At the r2SCAN+rVV10 level, an m-HfO2 (101) slab in vacuum (P21/c, 3 cation layers) (without adsorbed species) (remark: this method missed its lab check; the film left that phase as it relaxed, and what it became depends on the search) shows a change from the bulk in the spacing between cation layers 1 and 2 (counted from the surface, mean of both faces) of -34.7 %.
According to r2SCAN+rVV10, a slab model of the orthorhombic Pca21 Hf0.5Zr0.5O2 (101) surface (free-standing, 8 cation layers) (polar axis along c, alternating Hf/Zr layers, 3 OH⁻ added to the positive face and 3 H⁺ to the negative face per 1×2 cell (74 Å²)) (remark: not checked against measurements) has a change from the bulk in the spacing between cation layers 1 and 2 (counted from the polarization's positive face) of -5.2 %, a change from the bulk in the spacing between cation layers 2 and 3 (counted from the polarization's positive face) of -2.5 %, a change from the bulk in the spacing between cation layers 3 and 4 (counted from the polarization's positive face) of -1.3 % and a change from the bulk in the spacing between cation layers 4 and 5 (counted from the polarization's positive face) of 0.8 %.
According to r2SCAN+rVV10, a free-standing (210) film of 4 cation layers cut from brookite (Pbca) TiO2 (indexed on a 9.2 × 5.4 × 5.1 Å cell, with 4 HF taken up on each face per 73 Å² cell) (remark: not checked against measurements) has a change from the bulk in the spacing between cation layers 1 and 2 (counted from the surface, mean of both faces) of 0.1 % and a change from the bulk in the spacing between cation layers 2 and 3 (counted from the surface, mean of both faces) of 0.3 %.
According to r2SCAN+rVV10, a free-standing (111) film of 5 cation layers cut from cubic (fluorite, Fm-3m) CeO2 (with 3 NH3 taken up on each face per 51 Å² cell) (remark: not checked against measurements) has a change from the bulk in the spacing between cation layers 1 and 2 (counted from the surface, mean of both faces) of -0.4 % and a change from the bulk in the spacing between cation layers 2 and 3 (counted from the surface, mean of both faces) of 0.1 %.
At the r2SCAN+rVV10 level, an isolated GeO2(001) slab of 4 cation planes built from the α-PbO2-like Pbcn phase (clean slab, indexed to a 4.3 × 5.3 × 4.8 Å bulk cell) (remark: this method missed its lab check) shows a change from the bulk in the spacing between cation layers 1 and 2 (counted from the surface, mean of both faces) of 0.6 % and a change from the bulk in the spacing between cation layers 2 and 3 (counted from the surface, mean of both faces) of 1.0 %.